DFT results

Compound	Symmetry	Functional	Result
GaN, doped with 10^15.2 cm⁻³ Mg, grown at 1000 °C with anion share 1	-	r2SCAN	EF at 300 K 0.287 eV; acceptor binding energy 0.218 eV
LiBaYTe3	Cmcm	r2SCAN+rVV10	total magnetic moment per atom 0.00 μB/atom
K2TiF6	P-3m1	DD-r2SCANH	calculated Eg 10.65 eV
Rb2LiBi	P6_3/mmc	HSE06+D3	ΔEf -0.47 eV per atom